{"formula": "C30H24N6", "sg": "P-1", "xc": "r²SCAN+rVV10", "electron effective mass m_n* (density of states) [m_0]": 6.0, "effective density of states for electrons at T = 300 K [cm⁻³]": 3.7e+20, "energy separation between the two lowest conduction bands [eV]": 0.01, "m_h [m_0]": 7.9, "m_dh* [m_0]": 7.3, "effective density of states at the valence band edge at 300 K [cm⁻³]": 5e+20}
{"formula": "Na2CeSbTe4", "sg": "P2/m, no. 10", "xc": "r²SCAN+rVV10", "electron effective mass m_n* (density of states) [m_0]": 0.28, "effective density of states for electrons at T = 300 K [cm⁻³]": 3.6e+18, "gap to the next-higher conduction band in the same spin channel [eV]": 0.49, "energy separation to the opposite-spin conduction band minimum [eV]": 0.03, "m_dh* [m_0]": 17, "effective density of states at the valence band edge at 300 K [cm⁻³]": 1.7e+21}
{"formula": "Rb2NaVS4", "sg": "Fddd, no. 70", "xc": "r²SCAN+rVV10", "electron effective mass m_n* (density of states) [m_0]": 2.7, "effective density of states for electrons at T = 300 K [cm⁻³]": 1.1e+20, "energy separation between the two lowest conduction bands [eV]": 0.03, "m_h [m_0]": 3.5, "m_dh* [m_0]": 4.2, "effective density of states at the valence band edge at 300 K [cm⁻³]": 2.1e+20}
{"formula": "C12H18Cl4N4Zn", "sg": "P-1, no. 2", "xc": "r²SCAN+rVV10", "electron effective mass m_n* (density of states) [m_0]": 6.5, "effective density of states for electrons at T = 300 K [cm⁻³]": 4.1e+20, "energy separation between the two lowest conduction bands [eV]": 0.09, "m_h [m_0]": 14, "m_dh* [m_0]": 6.5, "effective density of states at the valence band edge at 300 K [cm⁻³]": 4.1e+20}
{"formula": "BiNb3(PO4)6", "sg": "R3", "xc": "DFT-r2SCAN", "electron effective mass m_n* (density of states) [m_0]": 8.9, "effective density of states for electrons at T = 300 K [cm⁻³]": 6.7e+20, "energy separation between the two lowest conduction bands [eV]": 0.00, "m_h [m_0]": 20, "m_dh* [m_0]": 14, "effective density of states at the valence band edge at 300 K [cm⁻³]": 1.3e+21}
{"formula": "Rb2HgZnF6", "sg": "Fm-3m", "xc": "DFT-r2SCAN", "electron effective mass m_n* (density of states) [m_0]": 0.47, "effective density of states for electrons at T = 300 K [cm⁻³]": 8e+18, "m_h [m_0]": 1.1, "m_dh* [m_0]": 7.2, "effective density of states at the valence band edge at 300 K [cm⁻³]": 4.8e+20, "energy separation between the two highest valence bands [eV]": 0.00}
{"formula": "Fr2NpS4", "sg": "I4/mmm", "xc": "r²SCAN+rVV10", "electron effective mass m_n* (density of states) [m_0]": 9.5, "effective density of states for electrons at T = 300 K [cm⁻³]": 7.3e+20, "gap to the next-higher conduction band in the same spin channel [eV]": 0.00, "m_h [m_0]": 1.5, "m_dh* [m_0]": 3.6, "effective density of states at the valence band edge at 300 K [cm⁻³]": 1.7e+20}
{"formula": "K2Pu2O7", "sg": "C2/c", "xc": "DFT-r2SCAN", "electron effective mass m_n* (density of states) [m_0]": 5.4, "effective density of states for electrons at T = 300 K [cm⁻³]": 3.1e+20, "gap to the next-higher conduction band in the same spin channel [eV]": 0.12, "energy separation to the opposite-spin conduction band minimum [eV]": 0.76, "m_h [m_0]": 3.1, "m_dh* [m_0]": 2.9}
{"formula": "C14H14ClNO4", "sg": "P-1", "xc": "r²SCAN+rVV10", "electron effective mass m_n* (density of states) [m_0]": 6.8, "effective density of states for electrons at T = 300 K [cm⁻³]": 4.5e+20, "energy separation between the two lowest conduction bands [eV]": 0.28, "m_h [m_0]": 17, "m_dh* [m_0]": 11, "effective density of states at the valence band edge at 300 K [cm⁻³]": 9.2e+20}
{"formula": "C5H7N3O2S", "sg": "P21/c, no. 14", "xc": "r²SCAN+rVV10", "electron effective mass m_n* (density of states) [m_0]": 6.1, "effective density of states for electrons at T = 300 K [cm⁻³]": 3.8e+20, "energy separation between the two lowest conduction bands [eV]": 0.00, "m_h [m_0]": 6.3, "m_dh* [m_0]": 4.6, "effective density of states at the valence band edge at 300 K [cm⁻³]": 2.5e+20}
{"formula": "ErAsTe", "sg": "Pnma, no. 62", "xc": "DFT-r2SCAN", "electron effective mass m_n* (density of states) [m_0]": 0.32, "effective density of states for electrons at T = 300 K [cm⁻³]": 4.5e+18, "energy separation between the two lowest conduction bands [eV]": 0.00, "m_h [m_0]": 0.37, "m_dh* [m_0]": 1.3, "effective density of states at the valence band edge at 300 K [cm⁻³]": 3.8e+19}
{"formula": "Mg2PaPuO8", "sg": "Cmmm, no. 65", "xc": "DFT-r2SCAN", "electron effective mass m_n* (density of states) [m_0]": 10, "effective density of states for electrons at T = 300 K [cm⁻³]": 8e+20, "gap to the next-higher conduction band in the same spin channel [eV]": 0.02, "m_h [m_0]": 1.5, "m_dh* [m_0]": 5.8, "effective density of states at the valence band edge at 300 K [cm⁻³]": 3.5e+20}
{"formula": "C12H17BO4S", "sg": "P-1, no. 2", "xc": "r²SCAN+rVV10", "electron effective mass m_n* (density of states) [m_0]": 13, "effective density of states for electrons at T = 300 K [cm⁻³]": 1.2e+21, "energy separation between the two lowest conduction bands [eV]": 0.01, "m_h [m_0]": 20, "m_dh* [m_0]": 13, "effective density of states at the valence band edge at 300 K [cm⁻³]": 1.2e+21}
{"formula": "NaAlPo2", "sg": "I4/mcm", "xc": "r²SCAN+rVV10", "electron effective mass m_n* (density of states) [m_0]": 0.27, "effective density of states for electrons at T = 300 K [cm⁻³]": 3.5e+18, "energy separation between the two lowest conduction bands [eV]": 1.51, "m_h [m_0]": 0.50, "m_dh* [m_0]": 1.6, "effective density of states at the valence band edge at 300 K [cm⁻³]": 5.2e+19}
{"formula": "CuZn2AlTe4", "sg": "I-42m, no. 121", "xc": "r²SCAN+rVV10", "electron effective mass m_n* (density of states) [m_0]": 0.14, "effective density of states for electrons at T = 300 K [cm⁻³]": 1.3e+18, "energy separation between the two lowest conduction bands [eV]": 0.31, "m_h [m_0]": 0.56, "m_dh* [m_0]": 0.88, "effective density of states at the valence band edge at 300 K [cm⁻³]": 2.1e+19}
{"formula": "CH2N6O2", "sg": "P-1, no. 2", "xc": "r²SCAN+rVV10", "electron effective mass m_n* (density of states) [m_0]": 7.4, "effective density of states for electrons at T = 300 K [cm⁻³]": 5e+20, "energy separation between the two lowest conduction bands [eV]": 0.05, "m_h [m_0]": 45, "m_dh* [m_0]": 20, "effective density of states at the valence band edge at 300 K [cm⁻³]": 2.3e+21}
{"formula": "TlPuO2(CO3)", "sg": "P63/mmc", "xc": "DFT-r2SCAN", "electron effective mass m_n* (density of states) [m_0]": 14, "effective density of states for electrons at T = 300 K [cm⁻³]": 1.4e+21, "gap to the next-higher conduction band in the same spin channel [eV]": 0.00, "m_h [m_0]": 43, "m_dh* [m_0]": 28, "effective density of states at the valence band edge at 300 K [cm⁻³]": 3.6e+21}
{"formula": "SrCrIrO6", "sg": "P312, no. 149", "xc": "DFT-r2SCAN", "electron effective mass m_n* (density of states) [m_0]": 4.5, "effective density of states for electrons at T = 300 K [cm⁻³]": 2.4e+20, "gap to the next-higher conduction band in the same spin channel [eV]": 0.00, "m_h [m_0]": 4.5, "m_dh* [m_0]": 4.7, "effective density of states at the valence band edge at 300 K [cm⁻³]": 2.6e+20}
{"formula": "LaBrClF", "sg": "R3m, no. 160", "xc": "r²SCAN+rVV10", "electron effective mass m_n* (density of states) [m_0]": 45, "effective density of states for electrons at T = 300 K [cm⁻³]": 7.6e+21, "energy separation between the two lowest conduction bands [eV]": 0.03, "m_h [m_0]": 1.5, "m_dh* [m_0]": 1.9, "effective density of states at the valence band edge at 300 K [cm⁻³]": 6.6e+19}
{"formula": "LiBaVF6", "sg": "C2, no. 5", "xc": "r²SCAN+U", "electron effective mass m_n* (density of states) [m_0]": 32, "effective density of states for electrons at T = 300 K [cm⁻³]": 4.5e+21, "gap to the next-higher conduction band in the same spin channel [eV]": 1.97, "energy separation to the opposite-spin conduction band minimum [eV]": 1.25, "m_dh* [m_0]": 28, "effective density of states at the valence band edge at 300 K [cm⁻³]": 3.8e+21}
{"formula": "TlAg2(CO3)2", "sg": "P-1, no. 2", "xc": "DFT-r2SCAN", "electron effective mass m_n* (density of states) [m_0]": 9.4, "effective density of states for electrons at T = 300 K [cm⁻³]": 7.2e+20, "gap to the next-higher conduction band in the same spin channel [eV]": 2.52, "m_h [m_0]": 1.4, "m_dh* [m_0]": 7.2, "effective density of states at the valence band edge at 300 K [cm⁻³]": 4.8e+20}
{"formula": "scandium(III) selenide", "sg": "R-3m, no. 166", "xc": "r²SCAN+rVV10", "electron effective mass m_n* (density of states) [m_0]": 2.0, "effective density of states for electrons at T = 300 K [cm⁻³]": 7.1e+19, "energy separation between the two lowest conduction bands [eV]": 0.80, "m_h [m_0]": 0.76, "m_dh* [m_0]": 2.4, "effective density of states at the valence band edge at 300 K [cm⁻³]": 9.6e+19}
{"formula": "Ba2CdZnSb2F2", "sg": "P-4m2", "xc": "r²SCAN+rVV10", "electron effective mass m_n* (density of states) [m_0]": 0.36, "effective density of states for electrons at T = 300 K [cm⁻³]": 5.4e+18, "energy separation between the two lowest conduction bands [eV]": 1.53, "m_h [m_0]": 0.44, "m_dh* [m_0]": 2.3, "effective density of states at the valence band edge at 300 K [cm⁻³]": 8.9e+19}
{"formula": "Ag(NH3)2F·2NH3", "sg": "Pnna", "xc": "r²SCAN+rVV10", "electron effective mass m_n* (density of states) [m_0]": 0.75, "effective density of states for electrons at T = 300 K [cm⁻³]": 1.6e+19, "energy separation between the two lowest conduction bands [eV]": 0.54, "m_h [m_0]": 1.4, "m_dh* [m_0]": 5.1, "effective density of states at the valence band edge at 300 K [cm⁻³]": 2.9e+20}
{"formula": "TlCaVF6", "sg": "Imma, no. 74", "xc": "r²SCAN+U", "electron effective mass m_n* (density of states) [m_0]": 15, "effective density of states for electrons at T = 300 K [cm⁻³]": 1.4e+21, "gap to the next-higher conduction band in the same spin channel [eV]": 0.00, "energy separation to the opposite-spin conduction band minimum [eV]": 1.20, "m_h [m_0]": 7.2, "m_dh* [m_0]": 5.9}
{"formula": "RbKPuCl6", "sg": "P-31c, no. 163", "xc": "r²SCAN+rVV10", "electron effective mass m_n* (density of states) [m_0]": 18, "effective density of states for electrons at T = 300 K [cm⁻³]": 2e+21, "gap to the next-higher conduction band in the same spin channel [eV]": 0.00, "energy separation to the opposite-spin conduction band minimum [eV]": 1.02, "m_h [m_0]": 14, "m_dh* [m_0]": 6.3}
{"formula": "C18H4Cl4N4S4", "sg": "P-1", "xc": "r²SCAN+rVV10", "electron effective mass m_n* (density of states) [m_0]": 4.4, "effective density of states for electrons at T = 300 K [cm⁻³]": 2.3e+20, "energy separation between the two lowest conduction bands [eV]": 0.19, "m_h [m_0]": 1.2, "m_dh* [m_0]": 2.1, "effective density of states at the valence band edge at 300 K [cm⁻³]": 7.8e+19}
{"formula": "CH3CeO7S", "sg": "P43, no. 78", "xc": "r²SCAN+U", "electron effective mass m_n* (density of states) [m_0]": 45, "effective density of states for electrons at T = 300 K [cm⁻³]": 7.5e+21, "gap to the next-higher conduction band in the same spin channel [eV]": 0.00, "energy separation to the opposite-spin conduction band minimum [eV]": 0.74, "m_dh* [m_0]": 25, "effective density of states at the valence band edge at 300 K [cm⁻³]": 3.1e+21}
{"formula": "CsLiCuBr4", "sg": "P-1, no. 2", "xc": "r²SCAN+rVV10", "electron effective mass m_n* (density of states) [m_0]": 6.1, "effective density of states for electrons at T = 300 K [cm⁻³]": 3.8e+20, "gap to the next-higher conduction band in the same spin channel [eV]": 4.02, "m_h [m_0]": 4.8, "m_dh* [m_0]": 5.3, "effective density of states at the valence band edge at 300 K [cm⁻³]": 3.1e+20}
{"formula": "BaAgScSe3", "sg": "P21/m", "xc": "r²SCAN+rVV10", "electron effective mass m_n* (density of states) [m_0]": 0.71, "effective density of states for electrons at T = 300 K [cm⁻³]": 1.5e+19, "energy separation between the two lowest conduction bands [eV]": 0.26, "m_h [m_0]": 0.61, "m_dh* [m_0]": 0.76, "effective density of states at the valence band edge at 300 K [cm⁻³]": 1.7e+19}
{"formula": "CdMnTeO6", "sg": "P-31c, no. 163", "xc": "r²SCAN+U", "electron effective mass m_n* (density of states) [m_0]": 4.5, "effective density of states for electrons at T = 300 K [cm⁻³]": 2.4e+20, "gap to the next-higher conduction band in the same spin channel [eV]": 0.02, "energy separation to the opposite-spin conduction band minimum [eV]": 0.14, "m_h [m_0]": 2.8, "m_dh* [m_0]": 4.5}
{"formula": "Rb2PuBr4F2", "sg": "C2/m", "xc": "r²SCAN+rVV10", "electron effective mass m_n* (density of states) [m_0]": 13, "effective density of states for electrons at T = 300 K [cm⁻³]": 1.2e+21, "gap to the next-higher conduction band in the same spin channel [eV]": 0.05, "energy separation to the opposite-spin conduction band minimum [eV]": 1.30, "m_h [m_0]": 1.4, "m_dh* [m_0]": 0.94}